polar o-HfO2 with 6.25% of the cations replaced by Ce, (111) film at -2% biaxial strain, one quasi-random Hf30Ce2O64 cell by r2SCAN (remark: not checked against measurements) => unit-cell dimension a 5.216 Å, lattice constant b 5.027 Å, lattice constant c 5.064 Å